formula & symmetry & case & method & remark & result \\
\hline
SnScBa$_2$O$_6$ & P4/mmm & P4/mmm order with 33% unlike pairs & hybrid DFT (HSE06) & - & density of states N(E) averaged over approximately E$_F$ ± 0.4 eV 0.587 states/eV per atom \\
MnMgSe$_2$ & P4/mmm & at 2.5 GPa & DFT-LDA & not the ground state & density of states N(E) averaged over approximately E$_F$ ± 0.4 eV 0.432 states/eV per atom; spin polarisation near the Fermi level -22.64 %; largest local spin magnetic moment μ$_{spin}$ 3.843 μB; E$_{MCA}$ (positive: easy axis, negative: easy plane) -0.018 meV/atom; magneto-crystalline anisotropy energy (MAE) per volume (positive values favour an easy axis) -0.163 MJ/m³; M$_{orb}$ for the most magnetic atomic species 0.029 μB \\
AuW$_2$Se$_4$ & Fd$\bar{3}$m & - & r2SCAN+rVV10 & doubtful: the cells may be in different spin or electronic states, so their differences needn't come from the stated change & density of states N(E) averaged over approximately E$_F$ ± 0.4 eV 0.899 states/eV per atom \\
VNiSi & Pnma & -3% biaxial strain in the (010) plane & BLYP & - & density of states N(E) averaged over approximately E$_F$ ± 0.4 eV 0.826 states/eV per atom \\
CdZnZr$_4$N & P$\bar{1}$ & on the lattice of Zr4ZnCdO & hybrid DFT (HSE06) & - & density of states N(E) averaged over approximately E$_F$ ± 0.4 eV 0.557 states/eV per atom \\
Al$_3$GaTlO$_8$ & Cm & - & DFT-LDA & doubtful: the average over energy may be far from the value at the Fermi level itself, and can even change the other way & density of states N(E) averaged over approximately E$_F$ ± 0.4 eV 0.421 states/eV per atom \\
Ni3PdRu4Bi8 & P-3m1 & - & SOGGA & - & density of states N(E) averaged over approximately E$_F$ ± 0.4 eV 0.719 states/eV per atom \\
FeMn$_2$Ba$_3$O$_9$ & P3m1 & +1.5% biaxial strain in the (0001) plane & r2SCAN+rVV10 & - & density of states N(E) averaged over approximately E$_F$ ± 0.4 eV 0.468 states/eV per atom; spin polarisation near the Fermi level 33.24 %; largest local spin magnetic moment μ$_{spin}$ 3.589 μB \\
Pt$_2$V$_2$Se$_7$Te & P3m1 & no spin & rVV10 & - & density of states N(E) averaged over approximately E$_F$ ± 0.4 eV 0.661 states/eV per atom; energy relative to the solution obtained from ferromagnetic initial spins 169.0 meV per V atom \\
CoZr$_4$Se$_8$ & C2/m & - & DFT (PBEsol) & - & density of states N(E) averaged over approximately E$_F$ ± 0.4 eV 0.372 states/eV per atom; spin polarisation near the Fermi level -21.10 %; largest local spin magnetic moment μ$_{spin}$ 1.352 μB \\
TiHf$_5$C$_2$N$_4$ & C2/m & +1.5% biaxial strain in the (001) plane & LAK & - & density of states N(E) averaged over approximately E$_F$ ± 0.4 eV 0.275 states/eV per atom \\
Cu2GeSeTe2 & Cmc21 & - & DFT-LDA & - & density of states N(E) averaged over approximately E$_F$ ± 0.4 eV 0.341 states/eV per atom \\
orthorhombic Sc$_8$In$_2$AlGa & Imm2 & - & DFT-LDA & - & density of states N(E) averaged over approximately E$_F$ ± 0.4 eV 1.185 states/eV per atom \\
Cu$_3$BaO$_4$ & Pm$\bar{3}$n & - & BEEF-vdW & - & density of states N(E) averaged over approximately E$_F$ ± 0.4 eV 0.619 states/eV per atom \\
FeCoMn & Pnma & - & DFT (r2SCAN) & - & density of states N(E) averaged over approximately E$_F$ ± 0.4 eV 1.162 states/eV per atom; isotropic shear modulus μ (Hill approximation) 183.4 GPa; E$_{VRH}$ 460.4 GPa; polycrystalline Poisson's ratio ν (Hill average) 0.255; polycrystalline P-wave velocity 7.709 km/s; v$_t$ (polycrystal) 4.420 km/s \\
NiCoFe$_2$Ge$_8$ & Immm & -1.6% biaxial strain in the (010) plane & AM05 & - & density of states N(E) averaged over approximately E$_F$ ± 0.4 eV 0.429 states/eV per atom; spin polarisation near the Fermi level 10.96 %; largest local spin magnetic moment μ$_{spin}$ 0.425 μB \\